Calculated properties

With DFT (PBEsol), we obtain for Ga-substituted SrHfO3 perovskite (2 Ga replacing Hf, 1 O vacancy, 8-f.u. cell) (lowest arrangement found, stress-free, space group Amm2, pseudocubic axes a ≤ b ≤ c) (remark: the same calculation in PBEsol on the r2SCAN+rVV10 structure missed its lab check; its symmetry isn't settled) an optical dielectric constant along the a axis of 4.41, an optical dielectric constant along the b axis of 4.41 and a cc component of the high-frequency dielectric tensor ε∞ of 4.28.

With r2SCAN-D4//ωB97X-D3(BJ), we obtain for the polar dissociation of gaseous SiH2(NSi2H6) under electron impact (negative ion: SiH2⁻, positive ion: rearranged NSi2H6⁺) (remark: not checked against measurements) a thermodynamic energy threshold E_thr at 0 K of 8.47 eV.

Calculations on the ligand transfer F* + Hacac → acac* + HF, which hands acac to a top Ga atom (originally bonded to 3 F and 2 O) on fluorinated β-Ga2O3(010), with 11.6 F per nm² (1.37 nm² cell) with ωB97M-V//r2SCAN+rVV10 (remark: r2SCAN+rVV10 missed its lab check on barriers; a lower path may exist; the saddle may be that of another motion; the surface is metastable, as it has a lower form) yield an activation energy from the adsorbed state of 0.89 eV, a TS energy relative to separated reactants of -1.16 eV, an activation energy of the reverse reaction, measured from the adsorbed products of 0.43 eV and a highest overall barrier between any state and a later state, with the desorption step counted of 1.14 eV.

Calculations on H2O adsorbed on a full inhibitor layer of butylphosphonic acid (bound by BuPO3H2 + OH* → PC4H10O3* + H2O; 3.4 per nm²) on amorphous SiO2 film surface with an areal OH density of 4.1/nm² (10 Pa gas pressure, 1.45 nm² cell) with transition-state theory on r2SCAN+rVV10 (remark: this method missed its lab check on layers' densities and losses; one patch of a glass that a learned potential made; the slab has a lower form) yield a log₁₀ of the equilibrium fractional surface coverage of the undissociated molecule at 250 °C, reactions excluded of -3.9.

With r2SCAN on r2SCAN+rVV10 geometries, we obtain for a surface Zn atom (bonded to 4 O, and to O of the adsorbate; 2.5 Å below the adsorbate-free surface's top heavy atom) beside reacted CO2 (turned into CHO3 (with OH from the slab, on In and Zn)) on amorphous InGaZnO4 with 6.9 OH per nm² (coverage 0.86 per nm²) (remark: one small patch, and a learned potential made the glass; the surface is metastable, as it has a lower form; other products may be lower) a Zn Bader charge (ground state) of 1.34 e and a Bader charge of Zn with the core hole (hole charge included) of 1.94 e.

With r2SCAN ΔSCF, we obtain for a Si atom occupying a La lattice site (SiLa) in A-lanthanum oxide (charge -1, atom: O with 1 Si at 1.73 Å and 3 La at 2.51 to 2.75 Å, 1.7 Å from the defect) (remark: such values missed their lab check) an O 1s core-level shift relative to the same site in the perfect crystal of 0.60 eV, an O 1s XPS chemical shift vs. the mean of all oxygen sites in the defect-free crystal of 0.73 eV, an initial-state contribution to the O 1s core-level shift relative to the same site in the perfect crystal of 0.38 eV and a screening contribution to the O 1s binding-energy shift with respect to the corresponding site in the pristine crystal of 0.22 eV.

With transition-state theory on rev-vdW-DF2//r2SCAN+rVV10, we obtain for the reaction O-H* + HfCl4 → O-HfCl3* + HCl at a full inhibitor layer of 3-hexyne (bound by hexyne + H* → C6H11*; 2.8 per nm²), less one molecule per cell, on Cu2O(100) with 5.6 bridging OH per nm² (a model of copper's native oxide) (1.43 nm² cell, gas at 10 Pa) (remark: not checked against measurements; an unconfirmed saddle; other bonds change too; with estimated vibrations) a log₁₀ of the net reaction rate per surface site (s⁻¹) at 150 °C, side reactions ignored of 4.2, a log₁₀ of the net reaction rate per surface site (s⁻¹) at 250 °C, side reactions ignored of 4.1 and a log₁₀ of the net reaction rate per surface site (s⁻¹) at 350 °C, side reactions ignored of 4.1.

With HSE06 hybrid DFT, we obtain for the C–Cu complex (C_Si–Cu_i) in diamond cubic silicon (Fd-3m, cubic) (total magnetization (μB): 1 for q = 0, 0 for q = -1, metastable minimum for q = 0) (remark: one charge is never the lowest (negative U); the pair isn't bound at some charges; one vibration describes it poorly; such values missed their lab check) a mean number of phonons emitted (Huang–Rhys factor) on relaxing in charge state 0 from the charge -1 geometry of 36, an effective phonon energy at charge 0, 0/-1 configuration coordinate of 9 meV, a mean number of phonons emitted (Huang–Rhys factor) on relaxing in charge state -1 from the charge 0 geometry of 38, an effective phonon energy at charge -1, 0/-1 configuration coordinate of 12 meV and an emission bandwidth at 0 K for hole capture by a center of charge -1 of 0.07 eV.